When a neutral missing zinc atom (VZn) (site 2 of 2) in Zn<sub>2</sub>MgO<sub>3</sub> [#146] (24-atom cell) is calculated with r2SCAN meta-GGA, the mean outward relaxation of the nearest neighbours around the defect is 0.225 Å and the maximum change in position of a host atom is 0.256 Å.
We ran rev-vdW-DF2 on neutral bismuth on the antimony site (BiSb) (site 1 of 2) in GeBi<sub>2</sub>Sb<sub>2</sub>Te<sub>7</sub> [#156] (36-atom cell) and found that its mean outward relaxation of the nearest neighbours around the defect is 0.050 Å and its maximum change in position of a host atom is 0.067 Å.
When a neutral missing hafnium atom (VHf) in rock-salt HfN (32-atom cell) is calculated with r2SCAN meta-GGA, the mean outward relaxation of the nearest neighbours around the defect is 0.060 Å and the maximum change in position of a host atom is 0.060 Å.
We ran DFT (PBEsol) on a neutral Mo-on-W antisite in WMoO6 [P4mm] (32-atom cell) and found that its mean outward relaxation of the nearest neighbours around the defect is -0.010 Å and its maximum change in position of a host atom is 0.016 Å.
When neutral hafnium on the zirconium site (HfZr) in ZrHfSe<sub>4</sub> [#119] (30-atom cell) is calculated with DFT (PBEsol), the mean outward relaxation of the nearest neighbours around the defect is -0.019 Å and the maximum change in position of a host atom is 0.025 Å.
We ran DFT (PBEsol) on a neutral O vacancy (3-fold site) in ScInO3 [P63/mmc] (30-atom cell) and found that its mean outward relaxation of the nearest neighbours around the defect is -0.003 Å and its maximum change in position of a host atom is 0.037 Å.
We ran DFT-LDA on neutral titanium on the vanadium site (Ti<sub>V</sub>) in VTiO<sub>3</sub> [#161] (40-atom cell) and found that its mean outward relaxation of the nearest neighbours around the defect is 0.003 Å and its maximum change in position of a host atom is 0.057 Å.
When a neutral missing oxygen atom (VO) in calcite-type GaBO<sub>3</sub> (40-atom cell) is calculated with DFT (PBEsol), the mean outward relaxation of the nearest neighbours around the defect is -0.107 Å and the maximum change in position of a host atom is 0.426 Å.
When a neutral missing zirconium atom (VZr) in ZrN [#194] (36-atom cell) is calculated with DFT (PBE), the mean outward relaxation of the nearest neighbours around the defect is 0.109 Å and the maximum change in position of a host atom is 0.112 Å.
We ran PBE+D3(BJ) on neutral manganese on the tellurium site (MnTe) in Bi<sub>2</sub>MnSe<sub>2</sub>Te<sub>2</sub> [#166] (28-atom cell) and found that its mean outward relaxation of the nearest neighbours around the defect is -0.354 Å and its maximum change in position of a host atom is 0.358 Å.
When a neutral missing germanium atom (VGe) in Ti<sub>2</sub>SiGe [#12] (28-atom cell) is calculated with r2SCAN meta-GGA (remark: doubtful: the cell's symmetry or starting geometry may have kept it from a lower structure), the mean outward relaxation of the nearest neighbours around the defect is -0.041 Å and the maximum change in position of a host atom is 0.210 Å.
When a neutral missing nitrogen atom (VN) (site 3 of 6) in Sn<sub>2</sub>Ge<sub>3</sub>SiN<sub>8</sub> [#8] (28-atom cell) is calculated with DFT (PBEsol), the mean outward relaxation of the nearest neighbours around the defect is 0.057 Å and the maximum change in position of a host atom is 0.233 Å.
When a neutral missing silicon atom (VSi) (site 2 of 2) in Pd<sub>2</sub>Si [#157] (27-atom cell) is calculated with DFT (PBE), the mean outward relaxation of the nearest neighbours around the defect is -0.036 Å and the maximum change in position of a host atom is 0.192 Å.
When a neutral missing europium atom (VEu) in EuB<sub>6</sub> [#221] (28-atom cell) is calculated with DFT (PBEsol), the mean outward relaxation of the nearest neighbours around the defect is -0.010 Å and the maximum change in position of a host atom is 0.010 Å.
When a neutral Si-on-Ge antisite in Sn2GeSi [P-4m2] (32-atom cell) is calculated with r2SCAN meta-GGA, the mean outward relaxation of the nearest neighbours around the defect is -0.034 Å and the maximum change in position of a host atom is 0.034 Å.
We ran r²SCAN+rVV10 on a neutral missing oxygen atom (VO) in CdH<sub>2</sub>O<sub>2</sub> [#164] (30-atom cell) and found that its mean outward relaxation of the nearest neighbours around the defect is -1.169 Å and its maximum change in position of a host atom is 1.169 Å.
We ran r2SCAN meta-GGA on a neutral missing niobium atom (VNb) (site 1 of 3) in Nb<sub>3</sub>Ta<sub>2</sub>HfN<sub>6</sub> [#6] (24-atom cell) and found that its mean outward relaxation of the nearest neighbours around the defect is 0.069 Å and its maximum change in position of a host atom is 0.094 Å.
We ran r2SCAN meta-GGA on neutral silicon on the germanium site (SiGe) (next to 1 Ge and 3 Si) in Ge<sub>3</sub>Si<sub>3</sub>C<sub>2</sub> [#156] (32-atom cell) and found that its mean outward relaxation of the nearest neighbours around the defect is -0.028 Å and its maximum change in position of a host atom is 0.031 Å.
We ran DFT (PBEsol) on a neutral monovacancy (VPd) in Pd [#139] (under +1% of biaxial strain in the (001) plane, 27-atom cell) and found that its mean outward relaxation of the nearest neighbours around the defect is -0.041 Å and its maximum change in position of a host atom is 0.044 Å.
When a neutral In vacancy (next to 4 P) in In6P4SbAs [C222] (24-atom cell) is calculated with r2SCAN meta-GGA, the mean outward relaxation of the nearest neighbours around the defect is -0.078 Å and the maximum change in position of a host atom is 0.119 Å.
When a neutral missing silicon atom (VSi) (site 2 of 2) in GeSi<sub>3</sub>O<sub>8</sub> [#65] (24-atom cell) is calculated with DFT (PBE), the mean outward relaxation of the nearest neighbours around the defect is 0.114 Å and the maximum change in position of a host atom is 0.135 Å.
We ran r2SCAN meta-GGA on a neutral Ta vacancy (site 2 of 3) in TiTa3Al2C2 [P3m1] (32-atom cell) and found that its mean outward relaxation of the nearest neighbours around the defect is -0.001 Å and its maximum change in position of a host atom is 0.085 Å.
When neutral cadmium on the tin site (CdSn) (site 1 of 2) in Sn<sub>3</sub>Cd<sub>3</sub>Cu<sub>2</sub>O<sub>8</sub> [#5] (32-atom cell) is calculated with r2SCAN meta-GGA, the mean outward relaxation of the nearest neighbours around the defect is 0.134 Å and the maximum change in position of a host atom is 0.488 Å.
We ran DFT (PBE) on a neutral Ti vacancy in HfTiO4 [I-4m2] (30-atom cell) and found that its mean outward relaxation of the nearest neighbours around the defect is 0.193 Å and its maximum change in position of a host atom is 0.381 Å.
We ran DFT (PBEsol) on neutral cadmium on the zinc site (CdZn) (site 2 of 2) in ZnCdO<sub>2</sub> [#156] (32-atom cell) and found that its mean outward relaxation of the nearest neighbours around the defect is 0.166 Å and its maximum change in position of a host atom is 0.174 Å.
We ran r2SCAN meta-GGA on a neutral Ti vacancy (site 2 of 2) in Ti3WC2 [Ima2] (24-atom cell) and found that its mean outward relaxation of the nearest neighbours around the defect is -0.001 Å and its maximum change in position of a host atom is 0.110 Å.
When neutral antimony on the bismuth site (SbBi) (site 3 of 3) in GeBi<sub>3</sub>SbTe<sub>7</sub> [#156] (36-atom cell) is calculated with rev-vdW-DF2, the mean outward relaxation of the nearest neighbours around the defect is -0.049 Å and the maximum change in position of a host atom is 0.068 Å.
We ran DFT (PBE) on a neutral missing phosphorus atom (VP) (site 2 of 3) in B<sub>3</sub>Al<sub>3</sub>P<sub>5</sub>As [#25] (24-atom cell) and found that its mean outward relaxation of the nearest neighbours around the defect is 0.447 Å and its maximum change in position of a host atom is 0.448 Å.
When a neutral Ge-on-Si antisite (site 5 of 8) in GeSi8C3 [P3m1] (36-atom cell) is calculated with DFT (PBEsol), the mean outward relaxation of the nearest neighbours around the defect is 0.104 Å and the maximum change in position of a host atom is 0.105 Å.
We ran PBE+D3(BJ) on a neutral missing sulfur atom (VS) (site 2 of 4) in MoTiS<sub>2</sub>Se<sub>2</sub> [#156] (36-atom cell) and found that its mean outward relaxation of the nearest neighbours around the defect is 0.071 Å and its maximum change in position of a host atom is 0.140 Å.
We ran DFT-LDA on a neutral O vacancy (next to 2 Nb, 3 O and 2 Y) in YNbO4 [P21] (24-atom cell) and found that its mean outward relaxation of the nearest neighbours around the defect is -0.021 Å and its maximum change in position of a host atom is 0.092 Å.
We ran DFT (PBE) on neutral aluminum on the indium site (AlIn) (site 3 of 3) in Al<sub>2</sub>In<sub>3</sub>AsSb<sub>4</sub> [#8] (30-atom cell) and found that its mean outward relaxation of the nearest neighbours around the defect is -0.131 Å and its maximum change in position of a host atom is 0.143 Å.